Simulation summary

Ba2Ca9Sb6 [P-31m, trigonal]; GGA-PBE; mass density: 3.80 g/cm3; energy relative to competing phases: 71 meV/atom; atomisation energy per atom: 3.08 eV per atom; density of states at the Fermi level: 0.23 per eV per atom
KIr2Ge2 [I4/mmm, tetragonal]; r²SCAN; mass density: 9.57 g/cm3; atomisation energy per atom: 4.93 eV per atom; density of states at the Fermi level: 0.405 per eV per atom
SrAlGeH [P3m1, trigonal]; r²SCAN; mass density: 4.02 g/cm3; energy relative to competing phases: -60 meV/atom; atomisation energy per atom: 3.51 eV per atom
Ag3RhCl6 [P21/c]; r²SCAN; mass density: 4.99 g/cm3; energy relative to competing phases: 14 meV/atom; atomisation energy per atom: 2.91 eV per atom
spinel CaY2S4; r²SCAN; mass density: 3.04 g/cm3; energy relative to competing phases: 43 meV/atom; atomisation energy per atom: 5.54 eV per atom; vs measured: CaY2S4 (Yb3S4 type, Pnma): density 3.48 g/cm³ (low-temperature modification, X-ray)
CrCl2 [C2/m]; r²SCAN+rVV10; mass density: 3.03 g/cm3; energy relative to competing phases: -31 meV/atom; atomisation energy per atom: 3.57 eV per atom; vs measured: CrCl2 (Pnnm): density 2878 kg/m³ (298 K), cohesive energy 3.58 eV per atom (heats of formation)
KLuSnO4 [Pmc21, orthorhombic]; r²SCAN+rVV10; mass density: 6.98 g/cm3; energy relative to competing phases: -1 meV/atom; atomisation energy per atom: 5.55 eV per atom
ordered Mg0.5Zn0.5Ag [Fm-3m, cubic]; r²SCAN; mass density: 7.66 g/cm3; energy relative to competing phases: 4 meV/atom; atomisation energy per atom: 2.36 eV per atom; density of states at the Fermi level: 0.25 per eV per atom